DFT results

Within r2SCAN, Lu₆TeO₁₂ (R3̄, #148) (using the Sc₆TeO₁₂ cell parameters) is found to have a hole eff. mass (directional harmonic avg.) of 2.223 m_0.
ordered ZrTe₀.₇₅Se₁.₂₅ (Pm, #6) was studied in SevenNet-l3i5 (machine-learned potential), where its E_f equals -1.1 eV/atom.